Cu$_{2}$AlBSe$_{4}$ [I-4], (100) slab, d$_{slab}$ = 5.4 Å by HSE (remark: doubtful: the cells may differ in a second way, such as a distortion that only some of them made, so their differences needn't come from the stated change) => theoretical E$_{g}$ 1.91 eV
HfZrMo$_{2}$Si$_{2}$ [Pmn2$_{1}$] by r²SCAN => E$_{f}$ -0.75 eV atom⁻¹
MgYPd$_{5}$P$_{2}$ [P4/mmm], neutral Mg monovacancy (VMg), 36-atom cell, μ$_{i}$ = μ$_{i}$(pure element) by r²SCAN => ΔE$_{f}$ 2.88 eV
NaRa2O6At [Fm-3m], neutral O vacancy, 30-atom cell, from the pure elements by GGA-PBEsol (remark: doubtful: the cell isn't fully relaxed) => ΔE$_{f}$ 1.84 eV
W$_{3}$GeSi$_{5}$ [Fmm2], neutral antisite Ge on the W sublattice (GeW) (next to 3 Ge and 7 Si), 27 atoms per supercell by HSE => average DOS within approximately ±0.4 eV of the Fermi level 0.182 states/eV per atom
hafnium disulphide [R-3m], 2D sheet, number of layers: 1 by evGW0@PBEsol => theoretical E$_{g}$ 2.85 eV; vs measured: bulk HfS2 (P-3m1): band gap = 1.96 eV
Pu$_{2}$Pt$_{2}$In [P4/mbm], (100) slab, d$_{slab}$ = 3.8 Å by optB86b-vdW (remark: not the ground state) => theoretical E$_{g}$ 0.00 eV
MgNi$_{6}$As$_{4}$ [P-6m2] by HSE => theoretical E$_{g}$ 0.00 eV
ZrCu$_{3}$ [P6$_{3}$/mmc], (0001) slab, d$_{slab}$ = 6.3 Å by r²SCAN+SOC => average DOS within approximately ±0.2 eV of the Fermi level 0.935 states/eV per atom
In$_{4}$NAs$_{3}$ [Amm2], neutral antisite In on the As sublattice (InAs) (site 1 of 2), 32 atoms per supercell by DFT-LDA => average DOS within approximately ±0.4 eV of the Fermi level 0.205 states/eV per atom
Sc$_{5}$Te$_{3}$ [P-31m], Lu-on-Sc substitution (LuSc) (5-fold site), 1 of 30 replaced by r²SCAN+SOC (remark: doubtful: it includes the strain energy of another functional's geometry) => substitution energy 0.11 eV
V$_{4}$ZnGeC$_{2}$ [P-6m2] by DFT-LDA => theoretical E$_{g}$ 0.00 eV
scandium oxyiodide [C2/m], 2D sheet, thickness of 2 layers by DFT-LDA => conduction band minimum below the vacuum level 4.09 eV
ordered Cd$_{0.25}$Zn$_{0.75}$Te [Cm], (010) slab, d$_{slab}$ = 10.9 Å by HISS+SOC => theoretical smallest direct gap 2.533 eV
ScZrGe [P4/nmm] by GAM => E$_{f}$ -0.44 eV atom⁻¹
Al$_{3}$B$_{2}$As$_{5}$ [I-4m2], (100) slab, d$_{slab}$ = 7.4 Å by r²SCAN => theoretical smallest direct gap 0.904 eV
CrIr$_{2}$Zn [P4/mmm], neutral Cr monovacancy (VCr), 32 atoms per supercell by GGA-PBEsol => average DOS within approximately ±0.4 eV of the Fermi level 0.778 states/eV per atom
MgIn$_{2}$ [I4/mmm], neutral antisite Mg on the In sublattice (MgIn), 27 atoms per supercell by GGA-PBEsol => average DOS within approximately ±0.4 eV of the Fermi level 0.432 states/eV per atom
Rh$_{5}$Ni$_{4}$ [I4/mmm], (101) slab, d$_{slab}$ = 13.2 Å by r²SCAN => average nearest-neighbor distance 2.531 Å, distance between the top and bottom atomic planes of the slab 11.98 Å, separation of the closest pair of atoms 2.453 Å
Ti$_{2}$Ir$_{6}$B [Fm-3m], Nb-on-Ti substitution (NbTi), 1 of 8 replaced by revTPSS => average DOS within approximately ±0.4 eV of the Fermi level 0.416 states/eV per atom
CsSrCO$_{3}$F [Amm2], Lu-on-Sr substitution (LuSr), 1 of 4 replaced by r²SCAN => substitution energy 2.62 eV
Au4Ag5In [C2/m], (100) surface, 7.2 Å film by r²SCAN+D3(BJ)-ATM => γ$_{surf}$ 1.27 J m⁻²
HfZr3 [Pmm2], neutral Hf-on-Zr antisite (site 2 of 3), 32-atom cell by r²SCAN+SOC => average DOS within approximately ±0.4 eV of the Fermi level 0.968 states/eV per atom
Rh$_{6}$CuAl$_{5}$ [Cmmm], (010) slab, d$_{slab}$ = 12.6 Å by r²SCAN => γ$_{surf}$ 2.28 J m⁻²